Q: What does r²SCAN+rVV10 give for C₁₃H₁₂F₃NO₂ (P2₁)?
A: The m_e*[010] is 1.6 m_0 and the electron mass parallel to the a-axis is 5.9 m_0.

Q: What does r2SCAN meta-GGA give for TiRuGa (I4mm)?
A: The PDOS(E_F) of titanium 3d orbitals per eV per atom of Ti is 0.62, the PDOS(E_F) of ruthenium 4d orbitals per eV per atom of Ru is 0.24, the PDOS(E_F) of gallium 4s orbitals per eV per atom of Ga is 0.010 and the PDOS(E_F) of gallium 4p orbitals per eV per atom of Ga is 0.081.